Within PBEsol, Ga₃Ni₂Co₂Hf (P4̄m2, tetragonal) (remark: doubtful: the cell and its end members may not have kept one structure) is found to have an enthalpy of mixing ΔH_mix from the P4/mmm end members HfCo₄Ga₃ and HfNi₄Ga₃ of 19.39 meV/atom.